Q: What does r2SCAN+U give for triclinic PbCu6MnW8O32 (space group P1)?
A: The density is 7.93 g/cm³ and the energy above competing phases is 31 meV/atom.